DFT results

| Compound | Space group | Method | Result |
|---|---|---|---|
| Fe4B3 | C2/c | PET-OMat-S (machine-learned potential) | shear modulus (Hill average) 141.9 GPa; Young's modulus (Hill average) 353.8 GPa; Poisson's ratio (Hill average) 0.246; longitudinal speed of sound in a polycrystal 7.712 km/s; transverse speed of sound in a polycrystal 4.474 km/s; elastic Debye temperature 722.6 K |
| CdI2-type MgCl2 | - | vdW-DF-C09 | shear modulus (Hill average) 16.29 GPa; Young's modulus (Hill average) 40.65 GPa; elastic constant C11 75.75 GPa; elastic constant C12 18.85 GPa; elastic constant C13 10.55 GPa; elastic constant C33 32.81 GPa |